NiYb2BaO5, thin film exposing the (100) face, t ≈ 7 Å, outermost Ni atoms replaced with Pt; PBEsol (remark: doubtful); net spin moment: 0.22 μB/atom
ULiN2 (space group I41/amd), (001)-oriented surface, d_slab = 16.5 Å; HSE06; net spin moment: 0.25 μB/atom
NiPd2, thin film exposing the (001) face, ≈12-Å-thick layer, film plane {110} in the underlying cubic frame; HSE06; net spin moment: 0.61 μB/atom
MnTe2 (space group P-3m1), 2D sheet, 3 ML; r2SCAN+rVV10; net spin moment: 1.04 μB/atom
Al2IrCr (space group Fm-3m), (110)-oriented surface, d_slab = 8.5 Å; HSE06; net spin moment: 0.90 μB/atom
Mg2NiO3 (space group P-3m1); r²SCAN; net spin moment: 0.33 μB/atom
Mn2NiO8 (space group P-3); MS-B86bl; net spin moment: 0.18 μB/atom
V2Ga2O7 (space group C2/m), (010)-oriented surface, d_slab = 8.5 Å; HSE06; net spin moment: 0.18 μB/atom
Pt6Fe7 (space group R-3m), (10-11)-oriented surface, d_slab = 4.1 Å; r²SCAN; net spin moment: 1.86 μB/atom
MoCu2Br6 (space group R-3); TM; net spin moment: 0.22 μB/atom
FeCuO (space group P4/nmm), sheet, 2 layers; optB86b-vdW (remark: not the ground state); net spin moment: 1.08 μB/atom
CuAgCo2 (space group I4/mmm), (100)-oriented surface, d_slab = 8.9 Å; vdW-DF; net spin moment: 0.89 μB/atom
HgDy (space group Pm-3m); MS0; net spin moment: 2.34 μB/atom
Fe2Si (space group P-3m1), (11-20) surface, 7.8 Å film; PBEsol; net spin moment: 0.89 μB/atom
Ni3PtCo2 (space group R-3m), (0001)-oriented surface, d_slab = 12.4 Å; HSE06 (remark: doubtful: the cells may be in different spin or electronic states, so their differences needn't come from the stated change); net spin moment: 1.22 μB/atom
Co7Fe (space group P-6m2), (11-20)-oriented surface, d_slab = 3.7 Å; PBEsol; net spin moment: 1.93 μB/atom